monoclinic GaSe₂ in C2/m by r2SCAN+rVV10 => energy cost of exfoliation per unit area (ΔE_exf) 18.4 meV Å⁻², exfoliation energy E_exf (dispersion term omitted) 3.43 meV Å⁻²
trigonal MnGe₂I₆ in P-31m by r2SCAN+U+rVV10 => energy cost of exfoliation per unit area (ΔE_exf) 13.2 meV Å⁻²